Calculated properties

| crystal | case | functional | remark | result |
|---|---|---|---|---|
| otherwise clean (001) surface of GaAs in the β2(2×4) structure | reaction SH* → S* + H* (decomposition of an adsorbed fragment; the group's H moves to a surface As atom that is three or more bonds from its site, and its S atom bonds to a surface Ga atom that is two bonds from its site) at a threefold atom at the trench's edge and the dimer atom that it bears (Ga-SH and As-H), 2.55 nm² simulation cell | rev-vdW-DF2//r²SCAN+rVV10 | not checked against measurements | energy of the products relative to the reactants 0.71 eV |
| otherwise clean AlAs(110) | reaction CH3* → CH2* + H* (decomposition of an adsorbed fragment; the group's H moves to a surface Al atom that is two bonds from its site, and its C atom bonds to a surface As atom that is bonded to its site) at two bonded surface atoms (Al-CH3 and As-H), computational cell spanning 1.36 nm^2 | rev-vdW-DF2//r²SCAN+rVV10 | not checked against measurements | total-energy change on reaction 1.22 eV |
| α-cristobalite SiO2(101) with 4.9 single silanols per nm² | reaction O-H* + O-AlMe2* → (O)2AlMe* + CH4 (later ligand exchange; following O-H* + AlMe3 → O-AlMe2* + CH4; the grafted Al is bonded to one O and one OH of the surface), 1.63 nm² cell | r²SCAN+rVV10 | not checked against measurements | E(separated products) − E(initial state) -0.67 eV; reaction energy to the separated products, at the best site found -0.82 eV; E$_{adsorbed}$ products − E$_{reactants}$, before desorption -0.90 eV; desorption energy of the gaseous byproduct 0.23 eV |
| Ta(CH$_{3}$)$_{3}$(NH)Cl$_{2}$* → Ta(CH$_{3}$)$_{3}$Cl$_{2}$* + NH* on the N-terminated ε-TaN(10$\bar{1}$1) surface | - | rev-vdW-DF2 | this method puts whole depositions too far uphill | reaction energy E$_{rxn}$, non-interacting separate adsorbates -1.14 eV |
| the reaction AlCl2* → AlCl* + Cl* on Al/Co-terminated CoAl(110) precovered with 5.5 P per nm² | 0.91 nm² cell | RPBE//rev-vdW-DF2 | this method puts whole depositions too far uphill; the program warned about an electronic state; may include the slab's own magnetism | reaction energy E$_{rxn}$, non-interacting separate adsorbates 0.84 eV |
| reaction Ru(chd)* → Ru* + chd* on Al/Ru-terminated RuAl(110) | chd: 1,3-cyclohexadiene | optB88-vdW//rev-vdW-DF2 | this method puts whole depositions too far uphill | reaction energy E$_{rxn}$, non-interacting separate adsorbates 0.32 eV |
| reaction MoH2Cp2* + O* → MoH2(cyclo[CCHCHCHCH])(Cp)* + OH* on Mo(111) | - | rev-vdW-DF2 | this method puts whole depositions too far uphill; an adsorbate's ring lies on the surface, and has nearly left its metal | reaction energy E$_{rxn}$, non-interacting separate adsorbates 0.31 eV |
| CH$_{2}$NH* → CH$_{2}$N* + H* on Al/Cu-terminated η2-CuAl(001) (axes b < c < a) | - | r²SCAN+rVV10//rev-vdW-DF2 | not checked against measurements | reaction energy E$_{rxn}$, non-interacting separate adsorbates 0.65 eV |
| a-La$_{2}$Si$_{2}$O$_{7}$ | reaction La-O + CH3OH → La-OCH3 + H-O of one molecule with one La-O bond, one typical site with d(La–O) = 2.74 Å, CN(attacked La) = 7 O, CN(leaving O) = 4 La, ∠La–O–La = 94°, 105° and 133° to this bond | r²SCAN+rVV10 | this method missed its lab check on reaction energies; a learned potential made the glass; other bonds change too; the search is unsure in glasses with a metal | reaction energy ΔE referenced to the isolated molecule and the bare glass, negative if favorable 0.60 eV |
| reaction AlCpCl2* → AlCl2* + (Cp)* on Al/Cu-terminated θ-CuAl2(101) | - | r²SCAN+rVV10//rev-vdW-DF2 | this method puts whole depositions too far uphill | reaction energy E$_{rxn}$, non-interacting separate adsorbates 0.18 eV |
| bixbyite In$_{2}$O$_{3}$(111) fluorinated to 10.1 F nm⁻² | etch step *InF3 + *O + HF(g) + H2O(g) → *InF3-F + *O-H + H2O(g) (HF splitting its H-F bond over InF3 and O, with H2O as the proton's relay), at a site with one In that starts bonded to O at 2.09, O at 2.17, O at 2.29, F at 2.11, F at 2.16 and F at 2.24 Å, 1.78 nm² cell | RPBE//r²SCAN+rVV10 | not checked against measurements; a surface atom is also pulled from its site; the surface has many forms, and lower ones may exist | ΔE$_{rxn}$ with reactants and products at infinite separation 0.04 eV; adsorbed product complex energy with respect to the isolated reactants -0.36 eV; desorption energy E$_{des}$ of the volatile product 0.40 eV |
| MoCl$_{4}$* → MoCl$_{3}$* + Cl* on the Si-terminated Mo$_{5}$Si$_{3}$(110) surface | - | optB88-vdW//rev-vdW-DF2 | this method puts whole depositions too far uphill; a bond is so stretched that an adsorbate may be little more than its pieces | reaction energy E$_{rxn}$, non-interacting separate adsorbates -1.38 eV |